| Formula | Symmetry | Case | Theory | Electron work function [eV] |
|---|---|---|---|---|
| SrLaAgIn | F-43m | (110) surface, 11.0 Å film | vdW-DF | 2.16 |